First-principles data

Sr4As2O (#139) by r2SCAN+rVV10 => vib. free energy (50 K) 25 meV atom⁻¹, vib. free energy (100 K) 20 meV atom⁻¹, vib. free energy (200 K) -5 meV atom⁻¹, vib. free energy (298 K) -41 meV atom⁻¹, vib. free energy (600 K) -195 meV atom⁻¹, vib. free energy (1000 K) -458 meV atom⁻¹
lithium niobite (#160), hole transport by r2SCAN + SOC => (S²σ/τ)_max at T = 900 K subject to abs(S) ≥ 100 μV/K 24 ×10¹⁰ W/(m K² s)
ZnInON (#26) by DFT (r2SCAN) => maximum squared thickness-shear coupling factor 8.6 %, maximum clamped-film piezoelectric constant e31,f 1.07 C/m2, energy harvesting figure of merit in the optimum orientation 10.1 GPa
tricalcium aluminate (#139), hole transport by r2SCAN + SOC => maximum power factor divided by relaxation time at 300 K 6.2 ×10¹⁰ W/(m K² s), maximum power factor divided by relaxation time at 600 K 14 ×10¹⁰ W/(m K² s), maximum power factor divided by relaxation time at 900 K 26 ×10¹⁰ W/(m K² s)
Cu3P2S8 (#164) by r2SCAN+rVV10 => average on-site harmonic force constant for copper 92 N/m, average on-site harmonic force constant for phosphorus 351 N/m, average on-site harmonic force constant for sulfur 149 N/m
BaSrCu2O4 (#38) by r2SCAN and HSE06 => maximum clamped-film piezoelectric constant e31,f 0.84 C/m2
HgGeS (#59), electrons as charge carriers by r2SCAN + SOC (remark: The undoped crystal's own electrons and holes change the coefficient by 10 μV/K or more up to 10²⁰ per cm³ at 300 K, up to 10²⁰ at 600 K and up to 10²⁰ at 900 K, and the second set's often at heavier doping and lower temperature too. Those values hang on the overlap, and on giving electrons and holes the same relaxation time. r2SCAN can close a real gap. HSE06 gives these bands no gap) => Seebeck coefficient at 900 K and a carrier concentration of 1e+18 cm⁻³ -24 uV/K, Seebeck coefficient at 900 K and a carrier concentration of 1e+19 cm⁻³ -25 uV/K, Seebeck coefficient at 900 K and a carrier concentration of 1e+20 cm⁻³ -43 uV/K, Seebeck coefficient at 900 K and a carrier concentration of 1e+21 cm⁻³ -85 uV/K
Ge2O3 (R-3) by r2SCAN+rVV10 => volume per atom 13.2 Å³ per atom
Ca3Al2Si2 (#71) by DFT (r2SCAN) => phonon cutoff frequency 430 cm-1, mean phonon frequency 206 cm-1, ΘD from the first moment of the phonon DOS 395 K, largest gap in the phonon spectrum 28 cm-1, ZPE 38.3 meV atom⁻¹, specific heat at constant volume at 298 K 0.690 J g⁻¹ K⁻¹
MgCoP4O12 (#15) by r2SCAN+U => formation energy relative to the convex hull 0.0 meV atom⁻¹, crystal density 3.11 g/cc
TiTa2O6 (#136) by r2SCAN+U => percentage change in lattice constant a for a volume change of 1% 0.35, percent change in lattice parameter c per 1% change in volume 0.30
Ti2Pt2InSb (#122) by DFT (r2SCAN) => ion-clamped dielectric constant 19.2, ionic dielectric constant 5.79, refr. index 4.38, refractive index anisotropy (Δn) 0.001, reflectance R (hν < Eg) 0.394, electronic polarisability 24.3 Å³ per formula unit